Computed values

orthorhombic WRuSi (Pnma, No. 62) | r²SCAN | density: 12.49 g/cm³ | energy above competing phases: 139 meV/atom | cohesive energy: 6.61 eV/atom | states at Fermi level: 0.31 per eV per atom
orthorhombic copper germanate (Pmma, No. 51) | r2SCAN+U | density: 5.07 g/cm³ | energy above competing phases: 19 meV/atom [experiment: density = 5.11 g/cm³]
Ta2Tc5Ge2 (I4/mmm) | r²SCAN | density: 12.38 g/cm³ | cohesive energy: 6.42 eV/atom | states at Fermi level: 0.23 per eV per atom
Cd2ZnBe7Te10 (P1) | r2SCAN+rVV10 | density: 5.41 g/cm³ | energy above competing phases: 24 meV/atom | cohesive energy: 3.29 eV/atom
tetragonal MgCu₄Sb₂ (P4/mmm, No. 123) | r²SCAN | density: 7.19 g/cm³ | energy above competing phases: 200 meV/atom | cohesive energy: 3.14 eV/atom | states at Fermi level: 0.17 per eV per atom
AlTiN2 (P4/mmm) | r2SCAN+rVV10 | density: 4.76 g/cm³ | energy above competing phases: 257 meV/atom | cohesive energy: 6.16 eV/atom | states at Fermi level: 0.25 per eV per atom
rhombohedral NaLiY₃Te₂Se₃ (R3m, No. 160) | r2SCAN+rVV10 | density: 5.04 g/cm³ | energy above competing phases: 23 meV/atom | cohesive energy: 4.70 eV/atom | states at Fermi level: 0.14 per eV per atom
monoclinic Hf₃Ti₂TaN₆ (Cm, No. 8) | r²SCAN | density: 11.47 g/cm³ | energy above competing phases: 84 meV/atom | cohesive energy: 7.18 eV/atom | states at Fermi level: 0.33 per eV per atom
Nb2Mo4O17 (P-1) | r²SCAN | density: 4.35 g/cm³ | energy above competing phases: 8 meV/atom | cohesive energy: 5.95 eV/atom
tetragonal TiOSe (I4/m, No. 87) | r2SCAN+rVV10 | density: 4.88 g/cm³ | energy above competing phases: 100 meV/atom | cohesive energy: 5.73 eV/atom | states at Fermi level: 0.10 per eV per atom
tetragonal LiAgCdSnSe₄ (I4̄, No. 82) | r²SCAN | density: 5.07 g/cm³ | energy above competing phases: -6 meV/atom | cohesive energy: 3.04 eV/atom
orthorhombic Y₄NiN₃ (Cmcm, No. 63) | r²SCAN | density: 5.96 g/cm³ | energy above competing phases: 37 meV/atom | cohesive energy: 5.96 eV/atom | states at Fermi level: 0.23 per eV per atom
tetragonal BaGe₂Sb₂ (P4₂mc, No. 105) | r²SCAN | density: 5.51 g/cm³ | energy above competing phases: 87 meV/atom | cohesive energy: 3.43 eV/atom | states at Fermi level: 0.09 per eV per atom
Tl3InSb2Te2Se4 (P3m1) | r²SCAN | density: 7.11 g/cm³ | energy above competing phases: 34 meV/atom | cohesive energy: 2.78 eV/atom
monoclinic gallium vanadate (P2/c, No. 13) | r2SCAN+U | density: 5.31 g/cm³ | energy above competing phases: 36 meV/atom
monoclinic CuRuSe₄ (P2₁/c, No. 14) | r²SCAN | density: 7.17 g/cm³ | cohesive energy: 3.70 eV/atom | states at Fermi level: 0.479 per eV per atom
triclinic Hf₃V₄O₁₆ (P1̄, No. 2) | r2SCAN+U | density: 4.98 g/cm³ | energy above competing phases: 65 meV/atom
rock-salt ScBi (Fm-3m) | r²SCAN | density: 7.77 g/cm³ | energy above competing phases: 10 meV/atom | cohesive energy: 4.00 eV/atom | states at Fermi level: 0.15 per eV per atom
orthorhombic Al₂SnO₅ (Pbam, No. 55) | r²SCAN | density: 4.27 g/cm³ | energy above competing phases: 99 meV/atom | cohesive energy: 5.74 eV/atom
Sc3ZrN4 (R-3m) | r²SCAN | density: 5.08 g/cm³ | energy above competing phases: 17 meV/atom | cohesive energy: 6.76 eV/atom | states at Fermi level: 0.15 per eV per atom
tetragonal BeCdSi₂P₄ (I4̄, No. 82) | r²SCAN | density: 3.31 g/cm³ | energy above competing phases: 48 meV/atom | cohesive energy: 3.79 eV/atom
Cu4CdZnO8 (P2/c) | r²SCAN | density: 6.56 g/cm³ | energy above competing phases: 46 meV/atom | cohesive energy: 3.77 eV/atom
Li6B7C5 (P-62m) | PBEsol | density: 2.11 g/cm³ | energy above competing phases: 72 meV/atom | states at Fermi level: 0.12 per eV per atom
trigonal LiSiC (P3̄m1, No. 164) | r²SCAN | density: 2.08 g/cm³ | energy above competing phases: 111 meV/atom | cohesive energy: 4.77 eV/atom | states at Fermi level: 0.02 per eV per atom